{"compound": "Li1 O2 Rb5 Te1", "space_group": "P4/mmm", "system": "Rb-on-Li antisite", "method": "r2SCAN+rVV10 with HSE06 band edges", "classical barrier for nonradiative electron capture in the +1 charge state [eV]": 0.33}
{"compound": "ZnBa3ON2", "space_group": "P4/mmm", "system": "C_N", "method": "r2SCAN with HSE06 band edges", "ΔEb (classical, nonradiative hole capture, q = -1) [eV]": 0.11}
{"compound": "Nb2O5", "space_group": "P1", "system": "Mo on Nb's site, site 1a at 0.71 0.47 0.0", "method": "r2SCAN with HSE06 band edges", "remark": "further charges may be stable", "ΔEb (classical, nonradiative hole capture, q = 0) [eV]": 1.15}
{"compound": "Ba3Nb2O2(PO4)4", "space_group": "P-1", "system": "interstitial Ba", "method": "r2SCAN with HSE06 band edges", "remark": "further charges may be stable", "ΔEb (classical, nonradiative hole capture, q = +1) [eV]": 3.52}